## BN [F-43m], C on N's site next to Mg on B's site, charge +1, spin 1/2, about C1 symmetry, nucleus: B with 4 N at 1.53 to 1.56 Å, 1.53 Å from the atom with the most spin, mean of 2 alike
HSE results
remark: probably depends on the cell's size
boron-11 quadrupole coupling constant (QCC): -0.30 MHz
EFG asymmetry parameter η: 0.86
Voronoi spin population of the atom: -0.003 electrons
PAW-sphere s spin population of the atom: -0.003 electrons
spin-up minus spin-down p occupation in the atom's PAW sphere: -0.005 electrons

## defect complex of an oxygen vacancy and an added hydrogen atom near the a-La2O3/a-SiO2 heterointerface, z = 6.1 Å into amorphous La2O3, with z = 0 at interface 1
TASK results
remark: one site in one model; shallow levels aren't counted; the passivant doesn't stay bonded at the defect; includes a wider rearrangement of the stack; its depth differs with its charge
stable charge state at the VBM of amorphous La2O3: 3 e
thermodynamically stable charge state for E_F at the a-La2O3 CBM: 1 e

## a-In–Ga–Zn–O with cation ratio In:Ga:Zn = 1:3:2, Zn atom (bonded to 6 O; to 5 O without the defect; 3.84 Å from the defect) at an O vacancy (charge +2; the missing O was bonded to 2 Ga and 1 Zn; nearest metals Ga at 1.9 Å, Zn at 2.1 Å, Ga at 2.6 Å, Ga at 3.2 Å and Zn at 3.3 Å)
HSE06 on r²SCAN geometries results
remark: such values missed their lab check; a learned potential made the glass
nuclear quadrupole coupling constant C_Q of ⁶⁷Zn: 23.1 MHz

## an adlayer of N(CH3)2 on Al/Cu-terminated θ-CuAl2(101), 1.41 nm² cell
optB88-vdW//rev-vdW-DF2 results
remark: not checked against measurements; the surface itself rearranges
mean formation energy per adsorbate at 5.0 per nm², referenced to CH4(g), NH3(g) and H2(g): 1.09 eV
mean formation energy per adsorbate at 5.7 per nm², referenced to CH4(g), NH3(g) and H2(g): 1.33 eV

## β-Si3N4(0001) with Cl and NH coverages of 6.0 and 6.0 nm⁻², etch step (*N)2SiCl2 + HF(g) → (*N)SiCl2F + *NH (HF breaking the Si-N back bond; once the site has reacted with 1 HCl; the site also has a dative bond to *NH2), in-plane cell area of 1.50 nm²
HSE06-D3(BJ)//r²SCAN+rVV10 results
remark: r2SCAN+rVV10 missed its lab check on barriers; a barrierless path may exist; includes the relief of any strain from the step before
energy barrier from the adsorbed reactants to the transition state: 0.43 eV
saddle-point energy relative to the separated-reactant asymptote: 0.66 eV
overall activation energy (maximum energy increase from any state to any subsequent state): 0.66 eV

## diamond cubic Si [Fd-3m], Ga on Si's site next to interstitial Co, charge 0, spin 1, about C3v symmetry, nucleus: Si with 4 Si at 2.35 to 2.36 Å, 4.49 Å from the atom with the most spin, mean of 6 alike
HSE results
Voronoi spin population of the atom: 0.006 electrons
PAW-sphere s spin population of the atom: 0.001 electrons
spin-up minus spin-down p occupation in the atom's PAW sphere: 0.002 electrons

## Ba-site co-substituted BaZrO3 perovskite (1 Bi + 1 Li, 8-f.u. cell), most favorable arrangement found, cell and ions relaxed, space group P4mm, referred to pseudo-cubic axes a ≤ b ≤ c
r²SCAN+rVV10 results
remark: this method missed its lab check; the cell is polar, so this may be a frozen ferroelectric's response
a-axis soft-mode frequency: 122 cm-1
ω_soft (E ∥ b): 122 cm-1
frequency of the c-polarised soft phonon: 216 cm-1
ratio of the soft-mode dielectric strength to the ionic permittivity along a: 0.13
soft-mode fraction of the ionic dielectric constant along b: 0.13
fractional soft-mode contribution to ε_ion along c: 0.24

## OH-covered bixbyite In2O3(111), bridging OH site density 3.4 per nm², reaction O-H* + SiH3(NiPr2) → O-SiH3* + HNiPr2 (first ligand exchange), surface supercell of 1.78 nm²
HSE06-D3(BJ)//r²SCAN+rVV10 results
remark: not checked against measurements
E_ads before reaction (negative = bound): -1.10 eV
overall reaction energy, from separated reactants to separated products: -0.07 eV
energy of reaction from isolated reactants to isolated products, at the best site identified: -0.99 eV
energy of reaction from isolated reactants to adsorbed products, before any product desorbs: -1.39 eV
E_des of the gaseous product: 1.32 eV

## (101) surface of α-cristobalite SiO2 with 4.9 Q³ silanols/nm², gain peak (mostly the O-H stretch of weakly hydrogen-bonded OH bonded to Si) in the infrared difference spectrum (after less before, reacting groups only, field normal to the surface, 20 cm-1 line width) of the step O-SiMe3* + AlMe3 → O-AlMe2* + SiMe4 (earlier: SiMe3(NMe2) binds at O-H and loses NMe2 as HNMe2), simulation cell of 1.6 nm²
r²SCAN+rVV10 results
remark: such values missed their lab check in r2SCAN+rVV10; the product may have lower forms
harmonic frequency: 3724 cm-1

## unfunctionalized RuO2(110), ordered monolayer of the amine C12H27N (R-NH2 → RNH2*, R = dodecyl), coverage 5.1 molecules nm⁻², 2 per surface cell
BEEF-vdW on rev-vdW-DF2 geometries results
remark: not checked against measurements; r2SCAN+rVV10's magnetism here may be an artefact
work function Φ of the uncoated substrate: 5.78 eV

## tetragonal rutile SnO2, substitutional Mn on the Sn site, charge -1, spin 2, about C2h symmetry, nucleus: O with 1 Mn at 1.95 Å and 2 Sn at 2.07 to 2.08 Å, 1.95 Å from the atom with the most spin, mean of 2 alike
r²SCAN on HSE06 geometries results
C_Q(¹⁷O): 6.52 MHz
Voronoi spin population of the atom: -0.004 electrons

## GaAs, Pt at an interstitial site, charge +1, spin 1/2, about C1 symmetry, nucleus: Ga with 4 As at 2.44 to 2.46 Å, 2.44 Å from the atom with the most spin
r²SCAN on HSE06 geometries results
Voronoi spin population of the atom: -0.001 electrons

## wurtzite GaN [P63mc], Mn on Ga's site next to interstitial F, charge +1, spin 1, about Cs symmetry, nucleus: Mn with 1 F at 1.85 Å and 4 N at 1.87 to 1.91 Å, part of the defect and with the most spin
DD-PBE0 on HSE06 geometries results
remark: not checked against measurements; may be spin-contaminated
manganese-55 quadrupolar coupling constant: -60.9 MHz

## Si (Fd-3m) doped with 0.781 at.% substitutional Mg (3.9×10²⁰ cm⁻³), periodically doped with neutral impurities, r2SCAN cell parameters from before doping, excluding SOC
r²SCAN results
remark: not checked against measurements; its carriers are neither clearly free nor bound
doping-induced conduction band edge shift (aligned at the host cores): 0.032 eV
Bloch character retained by the conduction band edge: 98 %
Mg character at the bottom of the conduction band: 0.2 %
CB edge exchange splitting (minority spin minus majority spin): 0.010 eV

## intermediate in the aqueous cleavage of the Ge-O bond of Ge(OH)3-OSiH3 (a cluster model of SiGe's oxide) by OH⁻, 2 further explicit waters, etchant at 1 mol/L, associative path; at this point: adduct
B3LYP-D4/C-PCM results
Ge-O bond distance (bond to the leaving group): 1.897 angstrom

## hafnon (HfSiO4), pair made of substitutional F on the O site and substitutional Ti on the Hf site, charge -1, spin 1, about Cs symmetry, nucleus: Si with 4 O at 1.60 to 1.63 Å, 3.51 Å from the atom with the most spin
HSE results
remark: the isotropic part lacks core polarization
²⁹Si HFC A_xx (principal value of smallest magnitude): -2.65 MHz
²⁹Si principal hyperfine coupling constant (intermediate in magnitude): -3.38 MHz
²⁹Si HF tensor principal value A_ii (largest in magnitude): -4.10 MHz

## amorphous HfAl2O5, reaction Hf-O + HCl → Hf-Cl + H-O of one molecule with one Hf-O bond, at one 2.3 Å bond picked for a low transition state, with the attacked Hf bonded to 7 O, and the leaving O to 2 Al and 1 Hf at angles of 99° and 128° to the bond
r²SCAN+rVV10 results
remark: a learned potential made the glass; other bonds change too; the molecule falls apart with no barrier; the attacked bond doesn't fully break; includes a lasting rearrangement of the glass
ZPE(products) − ZPE(free reactant molecule) − ZPE(empty glass): 0.16 eV

## GaN (space group P6_3mc) doped with 6.1×10²⁰ cm⁻³ of In replacing 1.39% of the Ga atoms, periodically doped with neutral impurities, r2SCAN cell parameters from before doping, excluding SOC
TASK on r²SCAN geometries results
remark: not checked against measurements
doping-induced valence band edge shift (aligned at the host cores): 0.005 eV
band-unfolding weight of the VBM state: 99 %
fraction of the valence band edge state on indium: 0.5 %
doping-induced conduction band edge shift (aligned at the host cores): -0.021 eV
Bloch character retained by the conduction band edge: 100 %
In character at the bottom of the conduction band: 1.1 %

## a-Ta2O5 (4.7 OH/nm²), Al atom (in C2H6AlO; bonded to O and C, and to 2 O of the surface) of the adsorbed product of the step O-AlEt2* + H2O → O-AlEt(OH)* + C2H6 (earlier: AlEt3 monomer binds at O-H and loses Et as C2H6), surface concentration Γ = 0.79 nm⁻²
HSE06 ΔSCF on r²SCAN+rVV10 geometries results
remark: its lab check passed, but had no case like this; one small patch, and a learned potential made the glass; the surface is metastable, as it has a lower form; its calibration, in a metal, may not carry over; the product may have lower forms
binding energy E_b of the aluminum 2p3/2 level with respect to the vacuum level of the surface without adsorbates (calibrated to one measured line): 77.37 eV

## BAs [F-43m, no. 216], under (110)[001] shear, all other stress components relaxed
r²SCAN results
Cauchy shear stress at 21% shear strain: 29.1 GPa
Cauchy shear stress at 23.6% shear strain: 30.0 GPa
Cauchy shear stress at 24.5% shear strain: 30.0 GPa
Cauchy shear stress at 26.2% shear strain: 29.2 GPa
Cauchy shear stress at 28% shear strain: -1.15 GPa

## hydrogen interstitial defect in amorphous In-Ga-Zn oxide of metal composition In:Ga:Zn = 2:1:1, sample #3, 171 atoms
r²SCAN + transition-state theory results
remark: a learned potential made the glass; the activation energy is too high, to judge by measurements
activation energy E_a for diffusion of the defect with charge +1 between 100 and 400 °C: 1.20 eV
log10 of the frequency factor D_0 for diffusion in cm²/s, charge +1, 100–400 °C: -1.2

## gaseous SiH2(NSi2H6), name: (disilylamido)dihydridosilicon
G0W0@ωB97X-D3(BJ)//ωB97X-D3(BJ) results
remark: not checked against measurements
binding energy of occupied level 1 counted down from the HOMO, degenerate levels counted once: 8.1 eV
binding energy of occupied level 2 counted down from the HOMO, degenerate levels counted once: 10.4 eV
binding energy of occupied level 3 counted down from the HOMO, degenerate levels counted once: 10.9 eV
binding energy of occupied level 4 counted down from the HOMO, degenerate levels counted once: 12.3 eV
binding energy of occupied level 5 counted down from the HOMO, degenerate levels counted once: 12.5 eV
binding energy of occupied level 6 counted down from the HOMO, degenerate levels counted once: 12.8 eV

## Ge(100)-p(2×2) (clean, buckled dimers), C atom (bonded to 2 F and C, and to Ge of the surface; C-F 1.37 Å, C-C 1.50 Å, C-surface Ge 2.05 Å) of intact adsorbed hexafluorobutadiene, surface concentration Γ = 0.78 nm⁻²
r²SCAN ΔSCF on r²SCAN+rVV10 geometries results
remark: its lab check passed, but had no case like this
binding energy E_b of the carbon 1s level with respect to the vacuum level of the surface without adsorbates (calibrated to one measured line): 293.08 eV

## TiSi [Pnma], dissolved Cu, rich limits set by the pure elements or spontaneous vacancies, ignoring other compounds
optB86b-vdW on r²SCAN geometries results
remark: not checked against measurements
equilibrium interstitial diffusion activation energy Q in the Ti-rich limit, measured from its lowest-energy site: 4.88 eV
equilibrium interstitial diffusion activation energy Q in the Si-rich limit, measured from its lowest-energy site: 3.33 eV